GeSi3 (P3m1, No. 156), +3% biaxial strain in the (0001) plane, other dimensions held by DFT-r2SCAN (remark: doubtful) => mean electron mass 0.13 m_e